First-principles data

| crystal | space group | case | functional | remark | average volume per atom [Å³ per atom] |
|---|---|---|---|---|---|
| CuNb2Sb3 | P-4m2 | - | rev-vdW-DF2 | - | 20 |
| FeRh3Al2 | P4/mmm | -3% uniaxial strain along [100] | HISS | - | 13 |
| AlInTeS₅ | P1 | - | PET-MAD-S 1.6 (machine-learned potential) | doubtful: this method may have relaxed the cell to another structure than the given one | 27 |
| Ta5W | P2/m | - | r²SCAN | - | 18 |